TiRh7 (space group Fm-3m, cubic), +2% biaxial (110) strain at constant perpendicular cell length by HSE06 => calculated band gap Eg 0.00 eV
CoAgInBi (space group Pmn2_1, orthorhombic) by r2SCAN => unit-cell parameter a 3.318 angstrom, b-axis lattice constant 7.104 angstrom, c-axis lattice parameter 6.954 angstrom, crystal density 9.941 g/cm³, average nearest-neighbour interatomic distance 2.663 angstrom, shortest In–neighbor distance in the first coordination shell 2.638 angstrom